Calculated properties

formula  theory  remark  log10 of the rate constant in cm³ molecule⁻¹ s⁻¹ (100 °C, high-pressure limit)  log10 of the rate constant in cm³ molecule⁻¹ s⁻¹ (200 °C, high-pressure limit)  log10 of the rate constant in cm³ molecule⁻¹ s⁻¹ (300 °C, high-pressure limit)  log10 of the rate constant in cm³ molecule⁻¹ s⁻¹ (400 °C, high-pressure limit)
the gas-phase protolysis Al(CH3)2Cl + HI → Al(CH3)ClI + CH4  transition-state theory with Eckart tunneling on ωB97M-V//ωB97X-D3(BJ)  this method missed its lab check on rates  -16.5  -15.8  -15.3  -14.9